At the r2SCAN level, KCsTeBr4I2 (I-4m2) shows a directionally averaged hole effective mass (harmonic mean) of 1.041 m_0 and an ω_max(Γ) of the simulation cell of 184.8 cm⁻¹. According to evGW0@PBEsol, TiK3NaS4 (P-43m) (with the lattice vectors of NaAg3TiS4) has a calculated bandgap of 3.84 eV. At the r2SCAN level, AgAu2Mg3 (P4/mmm) shows a N(E) within ~0.2 eV of E_F of 0.274 states/eV per atom, a direction-averaged Drude plasma frequency of 8.107 eV, an intraband plasma energy for polarisation parallel to the basal plane of 8.241 eV, a bare c-axis plasma frequency ω_p,c of 7.831 eV, a ρ × λ (directional average) of 9.906 10⁻¹⁶ Ω m² and a basal-plane resistivity scaling figure of merit (ρ_0λ) of 9.588 10⁻¹⁶ Ω m². At the r2SCAN level, rhombohedral GaLaO3 (pressure: 15 GPa) (remark: without LO-TO splitting) shows an ω_max(Γ) of 809 cm⁻¹. According to HSE06, Pb3Sn3S4Se2 (P3m1) (+1% uniaxial strain along [0001]) has a calculated bandgap of 0.49 eV. According to HSE06, Al4Ni (R-3m) has a volume per atom of 14.7 Å3/atom. At the GFN1-xTB (tight binding) level, ordered BeTe0.75Se0.25 (Amm2) (under biaxial strain of +1% in the (010) plane) (remark: without LO-TO splitting) shows an ω_max(Γ) of 694 cm⁻¹. At the MACE-MPA-0 (machine-learned potential) level, FeCd2Ag (P4/mmm) shows an elastic stiffness constant C44 of 37.33 GPa, a Poisson's ratio (Hill) of 0.348, a longitudinal wave speed c_L in a polycrystal of 3.625 km s⁻¹, a polycrystalline transverse sound velocity of 1.751 km s⁻¹ and an elastic-constant Debye temperature T_D of 224.1 K. At the GLLB-SC level, ordered Al0.25Ga0.75P0.5Sb0.5 (C2) (under biaxial strain of -2% in the (100) plane) shows a calculated minimum vertical band gap of 1.887 eV. According to HSE06, PtAl6 (C2/m) has a lowest Γ-point phonon frequency excluding acoustic modes (imaginary reported as negative) of 72.68 cm⁻¹. According to HSE06, CdYCsI6 (P312) (remark: doubtful) has a directionally averaged hole effective mass (harmonic mean) of 2.189 m_0. At the LAK level, PbSiP2 (I-42d) (on the lattice of CdSiP2) shows a N(E) within ~0.2 eV of E_F of 0.184 states/eV per atom. According to BEEF-vdW, Ba6SrCa2Zn3 (Cmm2) has a volume per atom of 44.3 Å3/atom. At the LDA (VWN) level, Be4S3O (P-43m) shows a calculated minimum vertical band gap of 2.349 eV. At the LAK level, Mo2IrSi3 (P4/mmm) shows a N(E) within ~0.2 eV of E_F of 0.578 states/eV per atom. According to PBEsol, Ga3RuMg2 (R-3m) has an elastic stiffness constant C33 of 243.6 GPa, an elastic stiffness constant C44 of 74.81 GPa, a direction-averaged Drude plasma frequency of 4.327 eV, an intraband plasma energy for polarisation parallel to the basal plane of 4.509 eV, a bare c-axis plasma frequency ω_p,c of 3.939 eV and a ρ × λ (directional average) of 15.90 10⁻¹⁶ Ω m². At the HSE06 level, ordered Ba0.5Sr0.5HfO3 (R3) (+2.25% shear, axes [0001] and [11-20]) shows a calculated minimum vertical band gap of 6.131 eV. According to HSE06, AgNaSe (F-43m) has a volume per atom of 23.2 Å3/atom. At the TM level, Sc3Pd2Al3Si (P-62m) shows an E_f of -0.71 eV/atom. At the PBEsol level, Cd4BeMgSe2Te4 (C2) (-1% strain applied along the [010] axis) shows a lowest Γ-point phonon frequency excluding acoustic modes (imaginary reported as negative) of 34.22 cm⁻¹. At the BEEF-vdW level, Au2TlSb (R-3m) shows a calculated bandgap of 0.00 eV. At the PBEsol level, Ni3IrCo5 (P31m) shows a lowest Γ-point phonon frequency excluding acoustic modes (imaginary reported as negative) of 112.8 cm⁻¹. According to HSE12+SOC, CaZnGa2Si (Imm2) has a N(E) within ~0.2 eV of E_F of 0.187 states/eV per atom. According to r2SCAN, ordered Cd0.2Hg0.6Zn0.2S (R3m) (pressure: 2 GPa) has a lowest Γ-point phonon frequency excluding acoustic modes (imaginary reported as negative) of 13.97 cm⁻¹.